Computed values

Ce1 Cl3 Y1 (C2/m) by r²SCAN+U → energy above hull 24 meV/atom, density 3.92 g/cm³
Ca<sub>2</sub>Pd<sub>5</sub>Zn<sub>12</sub> (R-3m) by r²SCAN → resistivity times mean free path along worst axis 17.8 ×10⁻¹⁶ Ω m²